interstitial O near the interface of SiO2 on Si(111) (0.7 Å into the Si from interface 1, bonded to 2 Si at charge 0, bonded to 2 Si at charge -2, Fermi level at the VBM of Si, against O2 molecules) was studied in r2SCAN (remark: one site in one model; its rebonding leaves an atom further out short of a bond; not checked against measurements), where its formation energy of the defect with charge q = -1 equals -0.43 eV and its formation energy of the defect with charge q = -2 equals 0.69 eV.

O vacancy in the vicinity of the a-SiO<sub>2</sub>/a-La<sub>2</sub>O<sub>3</sub> interface (site in the amorphous SiO<sub>2</sub> film, 3.3 Å off interface 1, CN = 2 (Si), electron chemical potential at the a-La<sub>2</sub>O<sub>3</sub> VBM, with respect to O<sub>2</sub> molecules) was studied in HSE06 (remark: one site in one model; not converged with the cell's size; not checked against measurements), where its formation energy of the defect with charge q = -2 equals 13.67 eV.

V_Si near the interface of SiO<sub>2</sub> on strain-relaxed Si<sub>0.75</sub>Ge<sub>0.25</sub>(001) (1.2 Å into the Si0.75Ge0.25 from interface 1, at a site bonded to 1 Ge + 1 O + 2 Si, Fermi level at the VBM of Si0.75Ge0.25, against Si) was studied in HSE06 (remark: one site in one model; includes a wider rearrangement of the stack; its rebonding leaves an atom further out short of a bond; not converged with the cell's size; not checked against measurements), where its formation energy of the defect with charge q = -1 equals 3.54 eV and its formation energy of the defect with charge q = -2 equals 4.52 eV.

Within RPBE//rev-vdW-DF2, CO-precovered (11.2 nm⁻²), Al-terminated RuAl(100) with adsorbed Al(CH<sub>3</sub>)<sub>2</sub> (simulation cell of 1.07 nm² in the surface plane) (remark: the same calculation in rev-vdW-DF2 missed its lab check on clean surfaces; the layer rearranges into a higher form than its reference, and a lower one may exist; an adsorbed state may be short-lived) is found to have a ΔE<sub>f</sub> (vs. Al(s), CH<sub>4</sub>(g), H<sub>2</sub>(g)) of 4.10 eV.

Na interstitial near the amorphous HfO<sub>2</sub>/amorphous In<sub>3</sub>GaZn<sub>2</sub>O<sub>8</sub> interface (0.5 Å into the amorphous In3GaZn2O8 from interface 2, bonded to 5 O + 1 Zn at charge +1, Fermi level at the VBM of amorphous In3GaZn2O8, against bcc Na) was studied in HISS (remark: one site in one model; includes a wider rearrangement of the stack; a hybrid's energy for a metal is a doubtful reference; not checked against measurements), where its formation energy of the defect with charge q = +1 equals -3.78 eV.

Within RPBE//rev-vdW-DF2, atomic O adsorbed on Ru(10-15) precovered with 2.4 Me-amd per nm² (1.69 nm² cell, Me-amd: N,N'-dimethylacetamidinate) (remark: the same calculation in rev-vdW-DF2 missed its lab check on clean surfaces) is found to have an E<sub>form</sub> using H<sub>2</sub>O gas and H<sub>2</sub> gas as references of 0.29 eV.

the CH<sub>3</sub>CH<sub>2</sub>O adsorbate on the Ir(111) slab with a pre-existing adlayer of 1.9 Cp rings/nm² (simulation cell of 1.61 nm² in the surface plane) was studied in r²SCAN+rVV10//rev-vdW-DF2 (remark: the same calculation in rev-vdW-DF2 missed its lab check on clean surfaces; the layer has a lower arrangement that the search missed), where its formation energy E<sub>f</sub> with respect to gaseous CH<sub>4</sub>, H<sub>2</sub>O and H<sub>2</sub> equals 1.59 eV.

V_Si near the interface of a pseudomorphic Si<sub>0.5</sub>Ge<sub>0.5</sub> epilayer on Si(001) (Si<sub>0.5</sub>Ge<sub>0.5</sub> side, 2.1 Å from interface 1, Ge_1Si_3 site, E<sub>F</sub> at Si<sub>0.5</sub>Ge<sub>0.5</sub> VBM, Si chemical potential from Si) was studied in r2SCAN (remark: one site in one model; not checked against measurements), where its formation energy of the defect with charge q = 0 equals 3.14 eV, its formation energy of the defect with charge q = -1 equals 3.29 eV and its formation energy of the defect with charge q = -2 equals 3.74 eV.